## Ca2Zn3Ga4Sn (C222), Ni-for-Zn substitution (Ni_{Zn}) (8-fold site), 1 of 9 replaced
AM05 results
mean density of states in a window of roughly ±0.4 eV centred on EF: 0.286 states/eV per atom

## Cd6Zn2SSe7 (P3m1), neutral S self-interstitial (S_{i}), supercell size: 48 atoms
HSE06 results
calculated largest gap near EF: 1.436 eV
calculated energy gap between occupied and unoccupied states: 1.436 eV

## NpS2 (P4/nmm), As-for-S substitution (As_{S}) (8-fold site), 1 of 16 replaced
LDA results
mean density of states in a window of roughly ±0.4 eV centred on EF: 1.933 states/eV per atom
spin polarisation of the electronic states near the Fermi level: 89.35 %
total spin moment per cell: 28.7 μ_B
largest on-site spin moment: 3.267 μ_B

## zircon-type thulium vanadate(110) surface, t_film = 7.5 Å
PET-OMat-S (machine-learned potential) results
surface formation energy: 0.77 J/m²